Calculated properties

Task: estimate the r2SCAN + a Boltzmann size-effect model result for PtPb in P63/mmc ((0001) top surface, current along [11-20], single crystal with fully diffuse surfaces) (remark: not checked against measurements; its bulk resistivity comes from a calculation that missed its lab check).
Answer: film resistivity ρ at t = 5 nm, T = 295 K 22.5 μΩ-cm, film resistivity ρ at t = 10 nm, T = 295 K 17.9 μΩ-cm and film resistivity ρ at t = 20 nm, T = 295 K 15.7 μΩ-cm

Q: What does r2SCAN + a Boltzmann size-effect model give for the magnesium aluminum silicide MgAlSi in #62 ((010) surface orientation, in-plane transport direction orthogonal to [100], no grain boundaries, purely diffuse surface scattering) (remark: not checked against measurements; its bulk resistivity comes from a calculation that missed its lab check)?
A: The film resistivity ρ at t = 5 nm, T = 295 K is 27.8 μΩ-cm, the film resistivity ρ at t = 10 nm, T = 295 K is 19.8 μΩ-cm and the film resistivity ρ at t = 20 nm, T = 295 K is 15.1 μΩ-cm.

Task: estimate the r2SCAN + a Boltzmann size-effect model result for L12 TaRh3 (J ∥ [10-1] on (111), single crystal, Fuchs-Sondheimer-type diffuse surfaces with p = 0) (remark: not checked against measurements; its bulk resistivity comes from a calculation that missed its lab check).
Answer: film resistivity ρ at t = 5 nm, T = 295 K 18.3 μΩ-cm, film resistivity ρ at t = 10 nm, T = 295 K 13.6 μΩ-cm and film resistivity ρ at t = 20 nm, T = 295 K 11.0 μΩ-cm

Q: What does PBEsol + a Boltzmann size-effect model give for CsCl-type TiRe (no grain boundaries, completely diffuse surface scattering, orientation average) (remark: not checked against measurements; its bulk resistivity comes from a calculation that missed its lab check)?
A: The film resistivity ρ at t = 5 nm, T = 295 K is 11.1 μΩ-cm, the film resistivity ρ at t = 10 nm, T = 295 K is 8.35 μΩ-cm, the film resistivity ρ at t = 20 nm, T = 295 K is 6.82 μΩ-cm and the film resistivity ρ at t = 50 nm, T = 295 K is 5.88 μΩ-cm.

Task: estimate the r2SCAN + a Boltzmann size-effect model result for beta1-NiZn in #123 (J ∥ [100] on (001), single crystal, Fuchs-Sondheimer-type diffuse surfaces with p = 0) (remark: not checked against measurements; its bulk resistivity comes from a calculation that missed its lab check).
Answer: film resistivity ρ at t = 5 nm, T = 295 K 28.7 μΩ-cm, film resistivity ρ at t = 10 nm, T = 295 K 17.1 μΩ-cm and film resistivity ρ at t = 20 nm, T = 295 K 10.9 μΩ-cm

Q: What does r2SCAN + a Boltzmann size-effect model give for the magnesium palladium phosphide MgPd5P in #123 (no grain boundaries, completely diffuse surface scattering, orientation average) (remark: not checked against measurements; its bulk resistivity comes from a calculation that missed its lab check)?
A: The film resistivity ρ at t = 5 nm, T = 295 K is 30.0 μΩ-cm, the film resistivity ρ at t = 10 nm, T = 295 K is 21.1 μΩ-cm, the film resistivity ρ at t = 20 nm, T = 295 K is 16.2 μΩ-cm and the film resistivity ρ at t = 50 nm, T = 295 K is 13.1 μΩ-cm.

Task: estimate the r2SCAN + a Boltzmann size-effect model result for B2 rhodium aluminide ((111) surface orientation, in-plane transport direction orthogonal to [10-1], no grain boundaries, purely diffuse surface scattering) (remark: not checked against measurements; its bulk resistivity comes from a calculation that missed its lab check).
Answer: film resistivity ρ at t = 5 nm, T = 295 K 17.7 μΩ-cm, film resistivity ρ at t = 10 nm, T = 295 K 11.8 μΩ-cm and film resistivity ρ at t = 20 nm, T = 295 K 8.42 μΩ-cm

Q: What does PBEsol + a Boltzmann size-effect model give for LuPd2Si2 in I4/mmm (averaged over orientations, single crystal with fully diffuse surfaces) (remark: not checked against measurements; its bulk resistivity comes from a calculation that missed its lab check)?
A: The film resistivity ρ at t = 5 nm, T = 295 K is 30.8 μΩ-cm, the film resistivity ρ at t = 10 nm, T = 295 K is 24.7 μΩ-cm, the film resistivity ρ at t = 20 nm, T = 295 K is 21.4 μΩ-cm and the film resistivity ρ at t = 50 nm, T = 295 K is 19.5 μΩ-cm.

Task: estimate the RPBE + a Boltzmann size-effect model result for tungsten aluminium boride in #63 (no grain boundaries, completely diffuse surface scattering, orientation average) (remark: not checked against measurements; its bulk resistivity comes from a calculation that missed its lab check).
Answer: film resistivity ρ at t = 5 nm, T = 295 K 64.6 μΩ-cm, film resistivity ρ at t = 10 nm, T = 295 K 48.8 μΩ-cm, film resistivity ρ at t = 20 nm, T = 295 K 40.2 μΩ-cm and film resistivity ρ at t = 50 nm, T = 295 K 35.1 μΩ-cm

Task: estimate the r2SCAN + a Boltzmann size-effect model result for NiAs-type CuSn ((11-20) surface orientation, in-plane transport direction orthogonal to [0001], no grain boundaries, purely diffuse surface scattering) (remark: not checked against measurements; its bulk resistivity comes from a calculation that missed its lab check).
Answer: film resistivity ρ at t = 5 nm, T = 295 K 12.9 μΩ-cm, film resistivity ρ at t = 10 nm, T = 295 K 9.48 μΩ-cm and film resistivity ρ at t = 20 nm, T = 295 K 7.50 μΩ-cm

Q: What does r2SCAN + a Boltzmann size-effect model give for hexagonal close-packed elemental magnesium (J ∥ [11-20] on (0001), single crystal, Fuchs-Sondheimer-type diffuse surfaces with p = 0)?
A: The film resistivity ρ at t = 5 nm, T = 295 K is 9.90 μΩ-cm, the film resistivity ρ at t = 10 nm, T = 295 K is 7.59 μΩ-cm and the film resistivity ρ at t = 20 nm, T = 295 K is 6.14 μΩ-cm.

Q: What does r2SCAN + a Boltzmann size-effect model give for SrCu2Ga in R-3m ((0001) top surface, current along [11-20], single crystal with fully diffuse surfaces) (remark: not checked against measurements; its bulk resistivity comes from a calculation that missed its lab check)?
A: The film resistivity ρ at t = 5 nm, T = 295 K is 12.2 μΩ-cm, the film resistivity ρ at t = 10 nm, T = 295 K is 11.1 μΩ-cm and the film resistivity ρ at t = 20 nm, T = 295 K is 10.6 μΩ-cm.

Q: What does r2SCAN + a Boltzmann size-effect model give for beta-MoB in Cmcm ((101) top surface, current in that plane and perpendicular to [10-1], single crystal with fully diffuse surfaces) (remark: not checked against measurements; its bulk resistivity comes from a calculation that missed its lab check)?
A: The film resistivity ρ at t = 5 nm, T = 295 K is 20.7 μΩ-cm, the film resistivity ρ at t = 10 nm, T = 295 K is 16.5 μΩ-cm and the film resistivity ρ at t = 20 nm, T = 295 K is 14.4 μΩ-cm.

Task: estimate the r2SCAN + a Boltzmann size-effect model result for D022 Al3Nb in I4/mmm (averaged over orientations, single crystal with fully diffuse surfaces, D022 structure) (remark: not checked against measurements; its bulk resistivity comes from a calculation that missed its lab check).
Answer: film resistivity ρ at t = 5 nm, T = 295 K 98.4 μΩ-cm, film resistivity ρ at t = 10 nm, T = 295 K 65.2 μΩ-cm, film resistivity ρ at t = 20 nm, T = 295 K 46.0 μΩ-cm and film resistivity ρ at t = 50 nm, T = 295 K 32.7 μΩ-cm

Q: What does RPBE + a Boltzmann size-effect model give for the yttrium nickel silicide YNi2Si2 in #139 (no grain boundaries, completely diffuse surface scattering, orientation average) (remark: not checked against measurements; its bulk resistivity comes from a calculation that missed its lab check)?
A: The film resistivity ρ at t = 5 nm, T = 295 K is 30.0 μΩ-cm, the film resistivity ρ at t = 10 nm, T = 295 K is 24.4 μΩ-cm, the film resistivity ρ at t = 20 nm, T = 295 K is 21.4 μΩ-cm and the film resistivity ρ at t = 50 nm, T = 295 K is 19.7 μΩ-cm.

Task: estimate the RPBE + a Boltzmann size-effect model result for L12 ScIr3 in Pm-3m (averaged over orientations, single crystal with fully diffuse surfaces) (remark: not checked against measurements; its bulk resistivity comes from a calculation that missed its lab check).
Answer: film resistivity ρ at t = 5 nm, T = 295 K 29.8 μΩ-cm, film resistivity ρ at t = 10 nm, T = 295 K 26.3 μΩ-cm, film resistivity ρ at t = 20 nm, T = 295 K 24.6 μΩ-cm and film resistivity ρ at t = 50 nm, T = 295 K 23.6 μΩ-cm

Task: estimate the PBEsol + a Boltzmann size-effect model result for B19 MoRh in #51 (no grain boundaries, completely diffuse surface scattering, orientation average) (remark: not checked against measurements; its bulk resistivity comes from a calculation that missed its lab check; the lattice has imaginary phonons at 295 K in one or more functionals).
Answer: film resistivity ρ at t = 5 nm, T = 295 K 17.4 μΩ-cm, film resistivity ρ at t = 10 nm, T = 295 K 14.0 μΩ-cm, film resistivity ρ at t = 20 nm, T = 295 K 12.3 μΩ-cm and film resistivity ρ at t = 50 nm, T = 295 K 11.3 μΩ-cm

Q: What does r2SCAN + a Boltzmann size-effect model give for the calcium copper silicide CaCu2Si2 in #139 (J ∥ [100] on (001), single crystal, Fuchs-Sondheimer-type diffuse surfaces with p = 0) (remark: not checked against measurements; its bulk resistivity comes from a calculation that missed its lab check)?
A: The film resistivity ρ at t = 5 nm, T = 295 K is 19.4 μΩ-cm, the film resistivity ρ at t = 10 nm, T = 295 K is 15.1 μΩ-cm and the film resistivity ρ at t = 20 nm, T = 295 K is 12.4 μΩ-cm.

Task: estimate the r2SCAN + a Boltzmann size-effect model result for MgZn2-type ScRu2 (J ∥ [0001] on (11-20), single crystal, Fuchs-Sondheimer-type diffuse surfaces with p = 0) (remark: not checked against measurements; its bulk resistivity comes from a calculation that missed its lab check).
Answer: film resistivity ρ at t = 5 nm, T = 295 K 49.6 μΩ-cm, film resistivity ρ at t = 10 nm, T = 295 K 47.1 μΩ-cm and film resistivity ρ at t = 20 nm, T = 295 K 46.0 μΩ-cm

Task: estimate the r2SCAN + a Boltzmann size-effect model result for intermetallic WRh3 in #194 (no grain boundaries, completely diffuse surface scattering, orientation average) (remark: not checked against measurements; its bulk resistivity comes from a calculation that missed its lab check).
Answer: film resistivity ρ at t = 5 nm, T = 295 K 33.6 μΩ-cm, film resistivity ρ at t = 10 nm, T = 295 K 27.6 μΩ-cm, film resistivity ρ at t = 20 nm, T = 295 K 24.5 μΩ-cm and film resistivity ρ at t = 50 nm, T = 295 K 22.6 μΩ-cm

Task: estimate the r2SCAN + a Boltzmann size-effect model result for the magnesium nickel germanide MgNiGe in #62 (no grain boundaries, completely diffuse surface scattering, orientation average) (remark: not checked against measurements; its bulk resistivity comes from a calculation that missed its lab check).
Answer: film resistivity ρ at t = 5 nm, T = 295 K 36.9 μΩ-cm, film resistivity ρ at t = 10 nm, T = 295 K 28.8 μΩ-cm, film resistivity ρ at t = 20 nm, T = 295 K 24.4 μΩ-cm and film resistivity ρ at t = 50 nm, T = 295 K 21.8 μΩ-cm

Q: What does RPBE + a Boltzmann size-effect model give for intermetallic YMgCu4 in #216 (no grain boundaries, completely diffuse surface scattering, orientation average) (remark: not checked against measurements; its bulk resistivity comes from a calculation that missed its lab check)?
A: The film resistivity ρ at t = 5 nm, T = 295 K is 26.8 μΩ-cm, the film resistivity ρ at t = 10 nm, T = 295 K is 20.3 μΩ-cm, the film resistivity ρ at t = 20 nm, T = 295 K is 16.8 μΩ-cm and the film resistivity ρ at t = 50 nm, T = 295 K is 14.8 μΩ-cm.

Q: What does r2SCAN with spin–orbit coupling + a Boltzmann size-effect model give for Ni3Sn in P63/mmc (averaged over orientations, single crystal with fully diffuse surfaces) (remark: not checked against measurements; its bulk resistivity comes from a calculation that missed its lab check)?
A: The film resistivity ρ at t = 5 nm, T = 295 K is 30.3 μΩ-cm, the film resistivity ρ at t = 10 nm, T = 295 K is 22.6 μΩ-cm, the film resistivity ρ at t = 20 nm, T = 295 K is 18.3 μΩ-cm and the film resistivity ρ at t = 50 nm, T = 295 K is 15.7 μΩ-cm.

Task: estimate the r2SCAN + a Boltzmann size-effect model result for the yttrium rhodium germanide Y2Rh3Ge in #166 (J ∥ [11-20] on (0001), single crystal, Fuchs-Sondheimer-type diffuse surfaces with p = 0) (remark: not checked against measurements; its bulk resistivity comes from a calculation that missed its lab check).
Answer: film resistivity ρ at t = 5 nm, T = 295 K 64.2 μΩ-cm, film resistivity ρ at t = 10 nm, T = 295 K 51.7 μΩ-cm and film resistivity ρ at t = 20 nm, T = 295 K 45.3 μΩ-cm

Q: What does r2SCAN + a Boltzmann size-effect model give for intermetallic Au2Be in #139 (J ∥ [1-10] on (110), single crystal, Fuchs-Sondheimer-type diffuse surfaces with p = 0) (remark: not checked against measurements; its bulk resistivity comes from a calculation that missed its lab check)?
A: The film resistivity ρ at t = 5 nm, T = 295 K is 15.9 μΩ-cm, the film resistivity ρ at t = 10 nm, T = 295 K is 12.2 μΩ-cm and the film resistivity ρ at t = 20 nm, T = 295 K is 10.1 μΩ-cm.

Task: estimate the r2SCAN + a Boltzmann size-effect model result for the vanadium boride V3B4 in #71 ((010) surface orientation, in-plane transport direction orthogonal to [100], no grain boundaries, purely diffuse surface scattering) (remark: not checked against measurements; its bulk resistivity comes from a calculation that missed its lab check).
Answer: film resistivity ρ at t = 5 nm, T = 295 K 20.2 μΩ-cm, film resistivity ρ at t = 10 nm, T = 295 K 15.3 μΩ-cm and film resistivity ρ at t = 20 nm, T = 295 K 12.8 μΩ-cm

Task: estimate the r2SCAN + a Boltzmann size-effect model result for tetragonal TaNi3 ((100) surface orientation, in-plane transport direction orthogonal to [010], no grain boundaries, purely diffuse surface scattering) (remark: not checked against measurements; its bulk resistivity comes from a calculation that missed its lab check).
Answer: film resistivity ρ at t = 5 nm, T = 295 K 26.0 μΩ-cm, film resistivity ρ at t = 10 nm, T = 295 K 19.0 μΩ-cm and film resistivity ρ at t = 20 nm, T = 295 K 15.1 μΩ-cm

Q: What does RPBE + a Boltzmann size-effect model give for osbornite (titanium(III) nitride) (no grain boundaries, completely diffuse surface scattering, orientation average) (remark: not checked against measurements; its bulk resistivity comes from a calculation that missed its lab check)?
A: The film resistivity ρ at t = 5 nm, T = 295 K is 24.0 μΩ-cm, the film resistivity ρ at t = 10 nm, T = 295 K is 20.8 μΩ-cm, the film resistivity ρ at t = 20 nm, T = 295 K is 19.3 μΩ-cm and the film resistivity ρ at t = 50 nm, T = 295 K is 18.5 μΩ-cm.

Task: estimate the RPBE + a Boltzmann size-effect model result for intermetallic NbRh3 in #194 (no grain boundaries, completely diffuse surface scattering, orientation average) (remark: not checked against measurements; its bulk resistivity comes from a calculation that missed its lab check).
Answer: film resistivity ρ at t = 5 nm, T = 295 K 22.0 μΩ-cm, film resistivity ρ at t = 10 nm, T = 295 K 17.1 μΩ-cm, film resistivity ρ at t = 20 nm, T = 295 K 14.5 μΩ-cm and film resistivity ρ at t = 50 nm, T = 295 K 13.0 μΩ-cm

Q: What does r2SCAN + a Boltzmann size-effect model give for delta-tungsten monocarbide (J ∥ [0001] on (11-20), single crystal, Fuchs-Sondheimer-type diffuse surfaces with p = 0) (remark: not checked against measurements; its bulk resistivity comes from a calculation that missed its lab check)?
A: The film resistivity ρ at t = 5 nm, T = 295 K is 32.5 μΩ-cm, the film resistivity ρ at t = 10 nm, T = 295 K is 23.6 μΩ-cm and the film resistivity ρ at t = 20 nm, T = 295 K is 18.4 μΩ-cm.

Q: What does r2SCAN + a Boltzmann size-effect model give for intermetallic MgAg2Zn in #225 ((110) surface orientation, in-plane transport direction orthogonal to [1-10], no grain boundaries, purely diffuse surface scattering) (remark: not checked against measurements; its bulk resistivity comes from a calculation that missed its lab check)?
A: The film resistivity ρ at t = 5 nm, T = 295 K is 10.3 μΩ-cm, the film resistivity ρ at t = 10 nm, T = 295 K is 7.93 μΩ-cm and the film resistivity ρ at t = 20 nm, T = 295 K is 6.48 μΩ-cm.

Q: What does RPBE + a Boltzmann size-effect model give for MoPt2-type VNi2 (no grain boundaries, completely diffuse surface scattering, orientation average) (remark: not checked against measurements; its bulk resistivity comes from a calculation that missed its lab check)?
A: The film resistivity ρ at t = 5 nm, T = 295 K is 35.9 μΩ-cm, the film resistivity ρ at t = 10 nm, T = 295 K is 29.9 μΩ-cm, the film resistivity ρ at t = 20 nm, T = 295 K is 26.9 μΩ-cm and the film resistivity ρ at t = 50 nm, T = 295 K is 25.2 μΩ-cm.